HSE06+D3 run on triclinic AsSSi (P-1), sheet, 2 monolayers finished: mean distance to the nearest neighbour = 2.226 Å, height between the outermost atoms = 8.409 Å, mean spacing of the layers = 5.632 Å
HSEsol+SOC run on tetragonal AgCa2 (101) surface (I4/mcm), 12.2 Å thick layer (remark: doubtful: it includes the strain energy of another functional's geometry) finished: surface energy = 0.6 J/m2
HSE run on monoclinic As2Ba2In2P2Sr (Cm) finished: energy of mixing from Ba2SrIn2As4 and Ba2SrIn2P4 in the C2/m structure = 3.724 meV/atom
WC run on MgZn2P2 (P-3m1), (11-20) surface, 5.9 Å film finished: calculated band gap = 0.6 eV
MS2 run on 1T-NbSe2 (P-3m1), Sc substituting for Nb, 25% Sc finished: density of states within about 0.4 eV of the Fermi level = 0.421 states/eV per atom
GGA-PBEsol run on Cr3CN (Cmcm) finished: elastic Debye temperature = 737.1 K
GGA-PBEsol run on cubic CoH6LaSr (110) surface (F-43m), 10.3 Å thick layer finished: work function = 2.9 eV
HSE run on monoclinic Ag5Al10Cd (Cm), closely spaced dopants finished: density of states within about 0.4 eV of the Fermi level = 0.286 states/eV per atom
GGA-PBEsol run on VGaO2 (R-3m) (remark: without LO-TO splitting) finished: highest zone-center phonon = 607 cm-1
r²SCAN+SOC run on CuInTe2 (Pmn21), (100) surface, 4.4 Å film (remark: doubtful: it includes the strain energy of another functional's geometry) finished: surface energy = 0.3 J/m2
SevenNet-l3i5 (machine-learned potential) run on tetragonal Al3GaSc12 (P4/mmm), neutral Sc vacancy (V_Sc) (site 4 of 5), 32-site supercell, all Δμ = 0 relative to the elemental phases finished: formation energy = 1.1 eV
r²SCAN+SOC run on rhombohedral Au2BaSn (R-3m), Cd substitutional on Au (Cd_Au), sublattice concentration 1/16 finished: density of states within about 0.4 eV of the Fermi level = 0.420 states/eV per atom
MACE-MPA-0 (machine-learned potential) run on monoclinic Au2In3P2Sb3 (C2/m) (remark: doubtful: the cell and its end members may not have kept one structure) finished: energy of mixing from In3Au2Sb5 and In3Au2P5 in the C2/m structure = -5.169 meV/atom
r²SCAN run on Nb5Mo4 (I4/mmm), (110) surface, 13.6 Å film finished: work function = 4.5 eV
HSE run on trigonal Cd4SSe7Zn4 (P3m1), neutral Se vacancy (V_Se) (site 7 of 7), 48-site supercell, all Δμ = 0 relative to the elemental phases (remark: doubtful: it includes the strain energy of another functional's geometry) finished: formation energy = 3.7 eV
HSE run on monoclinic Ga5P4Sb (010) surface (Cm), 7.9 Å thick layer finished: surface energy = 0.7 J/m2
r²SCAN run on monoclinic Cd3SSe2 (Cc) finished: formation energy = -0.8 eV/atom
SevenNet-0 (machine-learned potential) run on tetragonal Co2Nb2Rh (P4/mbm) finished: volume = 14 Å³/atom
HSE run on tetragonal magnesium sulfide (P42/mnm), Te substitutional on S (Te_S), sublattice concentration 1/16 finished: lattice constant a = 6.883 Å, lattice constant c = 4.089 Å, mean distance from the doped site to its 4 nearest neighbours = 2.720 Å, change in volume per atom = 2.475 %
HSE run on tetragonal LaO2SbY (I4mm), neutral Sb vacancy (V_Sb), 25-site supercell, all Δμ = 0 relative to the elemental phases (remark: doubtful: it includes the strain energy of another functional's geometry) finished: formation energy = 1.0 eV
BLYP+U run on CuAgZnBr4 (P222) finished: volume = 32 Å³/atom
optPBE-vdW run on tetragonal CZTSe (I-42m), Te substitutional on Cu (Te_Cu), sublattice concentration 1/8 (remark: doubtful: it includes the strain energy of another functional's geometry) finished: substitution energy = 1.9 eV
HSE run on monoclinic S5Te3Zn8 (Cm), neutral S vacancy (V_S) (site 4 of 5), 32-site supercell, all Δμ = 0 relative to the elemental phases finished: formation energy = 3.7 eV
GGA-PBEsol run on trigonal Al6RuSi2 (P31m), neutral Si vacancy (V_Si), 27-site supercell, all Δμ = 0 relative to the elemental phases finished: formation energy = 1.5 eV
MS1 run on orthorhombic Ge4Si3Sn (Fmm2) finished: calculated widest gap near the Fermi level = 0.903 eV, calculated gap between filled and empty levels = 0.903 eV
GGA-PBEsol run on tetragonal AsLaPt (110) surface (I41md), 4.5 Å thick layer finished: surface energy = 1.1 J/m2
r²SCAN run on monoclinic C5Hf2Ta4 (C2/m) finished: density of states within about 0.4 eV of the Fermi level = 0.295 states/eV per atom
GGA-PBEsol run on hexagonal BrHOSr (11-20) surface (P63mc), 8.3 Å thick layer finished: ionization potential = 6.0 eV
DFT-LDA run on InY2Zn, (110) film, around 8 angstroms thick, outermost indium swapped out for cadmium (remark: doubtful) finished: density of states within about 0.2 eV of the Fermi level = 0.995 states/eV per atom
r²SCAN run on tetragonal AuCa2Si3Zn4 (P-4m2), Hf substitutional on Ca (Hf_Ca), sublattice concentration 1/8 finished: lattice constant a = 4.085 Å, lattice constant c = 10.67 Å, mean distance from the doped site to its 16 nearest neighbours = 3.195 Å, change in volume per atom = -1.466 %
vdW-DF3-opt1 run on trigonal Pb3SSeTe (P3m1), neutral Te vacancy (V_Te) (site 2 of 2), 36-site supercell, all Δμ = 0 relative to the elemental phases (remark: doubtful: it includes the strain energy of another functional's geometry) finished: formation energy = 2.2 eV
r²SCAN-L run on Ge5Se2Te3 (Cm), neutral Ge vacancy (site 4 of 5), 30-atom cell, from the pure elements (remark: doubtful: it includes the strain energy of another functional's geometry) finished: formation energy = 0.4 eV